Calculations on the band of the Si-O stretch of OH bonded to Al and Si (one mode per cell) at the reacting site after the step O-SiMe3* + Al2Me6 → O-Al2Me5* + SiMe4 (earlier: SiMe3(NMe2) binds at O-H and loses NMe2 as HNMe2) on α-cristobalite SiO2(101) with 4.9 single silanols per nm² (1.6 nm² cell) with DFT (PBEsol) (remark: not checked against measurements; the product may have lower forms; rough, from few k-points) yield an in-plane IR intensity per cell (x + y) of 43 km/mol.